DFT results

At the PBEsol level, Mg substituting for Hf in tetragonal SrHfO3 (I4/mcm) (1 in 8) shows a M$_{tot}$ per cell of 1.999 Bohr magnetons and a maximum local spin moment of 0.214 Bohr magnetons.
According to HSE06, AlW$_{2}$ (P-3m1) has a calculated E$_{gap}$ of 0.00 eV.
At the SCAN level, Br$_{2}$HK (100) (I4/mcm) (7.3 Å film) (remark: doubtful: it includes the strain energy of another functional's geometry) shows a surface energy σ of 0.10 J/m2.
According to PBEsol, a neutral vacancy on the vanadium sublattice in HfSi$_{6}$TiV$_{8}$ (C2) (32-atom cell, from the pure elements) has a defect formation energy of 2.86 eV.